Calculations on Si migration by the interstitial mechanism in TaN [P-62m] with PBEsol on r2SCAN geometries (remark: not checked against measurements) yield an E_int − E_min, with E_int for the true interstitial and E_min for the lowest-energy form, on a host site of 2.28 eV.
With optB86b-vdW on r2SCAN geometries, we obtain for interstitial Ta diffusion in V2N [P-31m] (remark: not checked against measurements) an E_int − E_min, with E_int for the true interstitial and E_min for the lowest-energy form, on a host site of 1.01 eV.